Compound & Theory & Remark & Diffuson thermal conductivity (Allen-Feldman) at room temperature [W m-1 K-1] & α(300 K) [mm²/s] \\
\hline
a-Ta₂O₅-TiO₂ (molar ratio 55:45) & r2SCAN+rVV10 & a learned potential made the glass; this method failed its lab check; its conductivities tend to be low & 0.730 & 0.318 \\